Calculated properties

r2SCAN meta-GGA run on Cs6Cr5S8 [#8] finished: mass density = 3.72 g/cc, energy above the lowest-energy combination of other phases = 12 meV atom⁻¹, E_coh = 3.49 eV per atom